Calculated properties

triclinic Cu5CdSi8O20(OH)4 [P-1, No. 2] by r2SCAN+U+rVV10 → exfoliation energy 15.3 meV/Å², exfoliation energy without the dispersion term 2.8 meV/Å²
tetragonal Ba3Cr4P4 [I4/mmm, No. 139] by r2SCAN+rVV10 → exfoliation energy 37.4 meV/Å², exfoliation energy without the dispersion term 27.9 meV/Å²
trigonal TeSe2 [P-3m1, No. 164] by r2SCAN+D4 → exfoliation energy 17.7 meV/Å², exfoliation energy without the dispersion term 6.1 meV/Å²
orthorhombic GaTeI [Pnma, No. 62] by r2SCAN+D4 → exfoliation energy 12.5 meV/Å²